Formula & Space group & System & Method & Remark & ⁸⁹Y hyperfine A-tensor eigenvalue of smallest magnitude [MHz] & ⁸⁹Y hyperfine A-tensor eigenvalue of second-largest magnitude [MHz] & Yttrium-89 principal hyperfine coupling of greatest magnitude [MHz] \\
\hline
cubic Y2O3 & Ia-3 & vacancy of Y, charge 0, spin 1/2, on the Y site with 6 O at a mean 2.28 Å, about C2 symmetry, nucleus: Y with 6 O at 2.19 to 2.61 Å, 2.61 Å from the atom with the most spin, mean of 2 alike & HSE06 & the isotropic part lacks core polarization & 0.94 & 1.55 & 1.62 \\